Simulation summary

Formula  Symmetry  System  Functional  WF [eV]
Ag1 Ru3 (1 1 0)  P4/mmm, No. 123  5.7 Å thin film  DFT (PBEsol)  4.83
In1 Te1  -  film with its surfaces parallel to the (110) planes, roughly 11 Å in thickness, outermost In sites occupied by Pb  WC  4.04